Calculated properties

the reaction Sc(cyclo[C(CH2)CHCHCHCH])(MeCp)2* → Sc(MeCp)2* + cyclo[C(CH2)CHCHCHCH]* on Al/Sc-terminated Al3Sc(111) was studied in harmonic transition-state theory on RPBE//rev-vdW-DF2 (remark: a bond is so stretched that an adsorbate may be little more than its pieces; an adsorbate's ring lies on the surface, and has nearly left its metal; the surface itself rearranges), where its log10 of the forward rate constant in s⁻¹ (200 °C) equals 11.8, its log10 of the forward rate constant in s⁻¹ (300 °C) equals 12.0 and its log10 of the forward rate constant in s⁻¹ (400 °C) equals 12.1.